Calculated properties

- Al₈PAs₆Sb (space group Pmm2), substitutional Sn on the Sb site, 1 in 4: HSE (remark: doubtful: it includes the strain energy of another functional's geometry) substitution energy 2.03 eV
- magnesium niobium oxide Mg₂Nb₂O₇ (space group C2/m), (010) surface, 4.4 Å film: N12-SX computed bandgap energy 5.46 eV
- intermetallic ZrBi (001) (space group P4/nmm), 18.8 Å film: SG4 electronic density of states near the Fermi level (within about 0.2 eV) 0.603 states/eV per atom
- CaZr4Zn5 (space group P4/mmm), (110) surface, 9.5 Å film: vdW-DF-C09 work function 3.25 eV
- tantalum niobium indium carbide TaNbInC (space group P6̄m2): PET-OMat-S (machine-learned potential) lowest Γ-point phonon frequency excluding acoustic modes (imaginary reported as negative) 59.14 cm^-1
- W2Cr2CN3 (space group P-6m2), B substituting for C, 1 in 4: MS0 electronic density of states near the Fermi level (within about 0.4 eV) 0.518 states/eV per atom
- body-centered cubic molybdenum, Sr on a lattice site, 6.25% Sr: vdW-DF-cx electronic density of states near the Fermi level (within about 0.4 eV) 0.647 states/eV per atom
- S (space group P3221), Cd substituting for S (site 1 of 2), 5.56% Cd: GW (G₀W₀@PBEsol) computed max. energy gap near EF 2.061 eV, computed E_gap (HOMO-LUMO) 2.061 eV; vs experimental value: undoped S (Fddd): band gap 2.6 eV (300 K)
- titanium vanadium silicide TiVSi₄ (space group C2/m), neutral Ti monovacancy, 36-atom cell, from the pure elements: r2SCAN+D3(BJ) defect formation enthalpy ΔHf 2.36 eV
- CsCuF3 (space group I4/mcm): r²SCAN lattice parameter a 6.472 angstrom, c 7.842 angstrom
- intermetallic Ti₅Pt (space group P2/m): r²SCAN volume per atom 16.4 Å^3/atom
- intermetallic Mn₁₃Fe₃ (space group Amm2), substitutional Zn on the Fe site (next to 2 Fe and 10 Mn), 1 in 6: BEEF-vdW electronic density of states near the Fermi level (within about 0.4 eV) 1.294 states/eV per atom, degree of spin polarisation around EF -24.53 %, total spin moment per cell 104.8 μ_B, maximum local spin moment 3.460 μ_B